Calculated properties

r2SCAN run on monoclinic SrCu₃Sb₂ in C2/m, no. 12 finished: average net Bader charge per Sr atom = 1.40 e, average net Bader charge per Cu atom = -0.01 e, average net Bader charge per Sb atom = -0.69 e
r2SCAN run on Ba2HfIrO6 in R-3m finished: average net Bader charge per Ba atom = 1.61 e, average net Bader charge per Hf atom = 2.58 e, average net Bader charge per Ir atom = 1.70 e, average net Bader charge per O atom = -1.25 e
r2SCAN run on hexagonal Sc₆ZnSb₂ in P6̄2m, no. 189 finished: electric field gradient V_zz at Zn = -2.52 ×10²¹ V/m², quadrupole asymmetry parameter for zinc = 0.00, absolute value of eQV_zz/h at the zinc nucleus = 7.45 MHz, highest NQR transition frequency for Zn = 2.23 MHz, electric field gradient V_zz at Sb = 1.22 ×10²¹ V/m², quadrupole asymmetry parameter for antimony = 0.00
r2SCAN run on tetragonal ordered LaZn₂Ga₀.₅Al₁.₅ in P4̄m2, no. 115 finished: ε_2 at 3 eV excluding the intraband (Drude) term = 17, ε_2 at 5 eV excluding the intraband (Drude) term = 8.2
r2SCAN run on hexagonal Ta₆NiSn₂ in P6̄2m, no. 189 finished: Ta 5d PDOS at E_F (states/eV/Ta atom) = 0.60, Ni 3d PDOS at E_F (states/eV/Ni atom) = 0.54, Sn 5s PDOS at E_F (states/eV/Sn atom) = 0.014, Sn 5p PDOS at E_F (states/eV/Sn atom) = 0.060
r2SCAN run on tetragonal YCuOSe in P4/nmm, no. 129 finished: electron effective mass for density of states calculations = 0.29 mₑ, effective density of states at the conduction band edge at 300 K = 4e+18 per cm³, energy of the next conduction band above the lowest one = 0.54 eV, hole mass = 0.88 mₑ, density-of-states mass m_d* for holes = 2.6 mₑ, valence-band effective DOS at 300 K = 1.1e+20 per cm³
r2SCAN run on tetragonal Zr₂In₅ in P4/mbm, no. 127 finished: resistivity–mean free path product along the worst axis = 55.8 ×10⁻¹⁶ Ω m²
r2SCAN run on La3NiAl5 in P-62m finished: formation energy per atom = -0.46 eV atom⁻¹
r²SCAN+U run on La16Ni8O33 in I-4 finished: La 5d PDOS at E_F (states/eV/La atom) = 0.002, La 4f PDOS at E_F (states/eV/La atom) = 0.001, Ni 3d PDOS at E_F (states/eV/Ni atom) = 0.093, O 2p PDOS at E_F (states/eV/O atom) = 0.045
r²SCAN+rVV10 shifted to the HSE06 gap run on rhombohedral Cs₈OCl₃F₃ in R3̄m, no. 166 finished: ordinary index n_o at 589 nm (E ⊥ c) = 1.68, refractive index at 589 nm for light polarized along c = 1.67
r2SCAN run on orthorhombic NaBaP₃O₉ in P2₁2₁2₁, no. 19 finished: bulk modulus B = 39 GPa
r²SCAN+rVV10 run on orthorhombic C₁₀H₆F₃N in P2₁2₁2₁, no. 19 finished: electron occupation of the 2p subshell per carbon atom = 2.7, carbon 2p band centre (filled states only, valence band top at zero) = -4.93 eV, electron occupation of the 1s subshell per hydrogen atom = 0.7, hydrogen 1s band centre (filled states only, valence band top at zero) = -5.62 eV, electron occupation of the 2p subshell per nitrogen atom = 3.6, nitrogen 2p band centre (filled states only, valence band top at zero) = -3.17 eV
HSE06 run on orthorhombic Cu₂CrF₆ in Pnnm, no. 58 finished: calculated band gap = 0.38 eV
HSE06 run on orthorhombic SrPb₂CdF₈ in Pmmm, no. 47 finished: calculated band gap = 5.08 eV
r²SCAN+rVV10 run on trigonal K₃BrCl₂ in P3̄m1, no. 164 finished: average Bader volume of K = 21.5 Å^3, average Bader volume of Br = 46.2 Å^3, average Bader volume of Cl = 39.9 Å^3
r²SCAN+rVV10 run on triclinic C₁₁H₇NO₂ in P1̄, no. 2 finished: average electron effective mass = 9.40 mₑ
r²SCAN + spin-orbit coupling run on monoclinic C₁₀H₈N₆ in P2₁, no. 4 finished: spin-orbit-induced spin splitting in the valence band = 0.00 meV, conduction-band spin splitting Δ_c = 0.00 meV
r²SCAN+rVV10 run on rhombohedral Cs₃Tl₃SrBr₈ in R3̄m, no. 166 finished: nearest-neighbour Sr–Br distance = 3.05 Å, nearest-neighbour Tl–Br distance = 3.32 Å, nearest-neighbour Cs–Br distance = 3.56 Å
r2SCAN run on rhombohedral RbH₃Cl₄ in R3̄c, no. 167 finished: average volume per atom = 23.2 Å³ per atom
r²SCAN+rVV10 run on tetragonal Ca₂LaInN in P4/mmm, no. 123 finished: nearest-neighbour Ca–N distance = 2.48 Å, nearest-neighbour La–N distance = 2.52 Å, nearest-neighbour La–In distance = 3.51 Å
r2SCAN run on orthorhombic ZrVNi in Amm2, no. 38 finished: total magnetic moment per atom = 0.08 μB per atom
HSE06 run on triclinic PtSeBr₂ in P1̄, no. 2 finished: calculated band gap = 1.81 eV
r2SCAN run on Na2TlAcBr6 in R3 finished: r²SCAN bandgap excluding SOC = 4.50 eV
r2SCAN run on monoclinic KCoRhSe₃ in P2₁/m, no. 11 finished: total magnetic moment per atom = 0.00 μB per atom
r2SCAN run on monoclinic NaTcF₅ in C2/c, no. 15 finished: average volume per atom = 15.0 Å³ per atom
r2SCAN run on Pt4GaSb in P4/mmm finished: average volume per atom = 17.9 Å³ per atom
r2SCAN run on hexagonal LuHPo in P6̄m2, no. 187 finished: formation energy per atom = -0.94 eV atom⁻¹
r2SCAN run on orthorhombic Sr₂RhPdIn₄ in Amm2, no. 38 finished: electron occupation of the 5p subshell per indium atom = 2.3, occupied In 5p band centre relative to E_F = -2.48 eV
r²SCAN+rVV10 run on orthorhombic Ta₂Sb₂S₇ in Imm2, no. 44 finished: average Bader volume of Ta = 12.7 Å^3, average Bader volume of Sb = 27.3 Å^3, average Bader volume of S = 24.1 Å^3
r²SCAN+U run on monoclinic VS₃O₉ in Cc, no. 9 finished: total magnetic moment per atom = 0.00 μB per atom
r2SCAN run on BaPd2InGa in P4/nmm finished: reflectance at 450 nm = 44 %, reflectance at 550 nm = 65 %, reflectance at 633 nm = 69 %, reflectance at 650 nm = 68 %
r2SCAN run on TaNbCAs in P-6m2 finished: average Bader volume of Ta = 12.5 Å^3, average Bader volume of Nb = 12.5 Å^3, average Bader volume of C = 11.9 Å^3, average Bader volume of As = 20.3 Å^3